When the 180° domain wall on (110) in polar orthorhombic (Pca21) HfO2 (a twin that exchanges a and b, by the operation (b,-a,-c)) is calculated with PBEsol (remark: not checked against measurements), the polarisation jump ΔP across the wall, oxygen not leaving its cation tetrahedron is 108.7 μC/cm2.
When the (11-20)-oriented 180° domain wall in CuI with the wurtzite structure ({11-20} inversion domain boundary, biaxially strained by -3% in the plane normal to [0001]) is calculated with r²SCAN+rVV10 (remark: not checked against measurements), the polarisation difference between the two domains separated by the wall is 58.5 μC/cm2.
We ran PBEsol on the (100) 180° domain wall in orthorhombic Pca21 Hf0.5Zr0.5O2 (with the tetragonal pattern kept and the polar layers shifted by half a cell, cations ordered in planes that alternate along c) (remark: not checked against measurements) and found that its polarisation jump ΔP across the wall, oxygen not leaving its cation tetrahedron is 108.8 μC/cm2.
We ran r²SCAN on the (010) 180° domain wall in orthorhombic Pca21 ZrO2 (with the tetragonal pattern reversed and the polar layers shifted by half a cell, strained across the polar axis by +3% along a and 0% along b) (remark: not checked against measurements) and found that its polarisation jump ΔP across the wall, oxygen not leaving its cation tetrahedron is 86.1 μC/cm2.